At the r2SCAN on r2SCAN+rVV10 geometries level, a C atom (in C2H6NSi; bonded to 3 H and N; one of 2 alike) of reacted SiH3(NMe2) (split into C2H7NSi (on Ru) and 2 × H (on Ru)) on (2×2)-O_hcp/Ru(0001) at θ_O = 0.25 (coverage 0.99 per nm²) (remark: other products may be lower) shows a Bader charge of C (ground state) of 0.34 e.
According to r2SCAN on r2SCAN+rVV10 geometries, a C atom (in a molecule with no bond to the surface; bonded to 3 H and N; one of 6 alike) of intact adsorbed HfCp(NMe2)3 on amorphous SiO2 with 4.1 OH per nm² (coverage 0.69 per nm²) (remark: one small patch, and a learned potential made the glass; the surface is metastable, as it has a lower form; at best metastable, as a reacted form is lower) has a Bader charge of C (ground state) of 0.29 e, a Bader charge of C (with the core hole, counting its charge) of -0.78 e, an adsorbate's gain of Bader electrons with the core hole (which overstates the charge transfer) of 0.04 and a range of the initial-state C 1s shifts over the like atoms (highest less lowest) of 0.33 eV.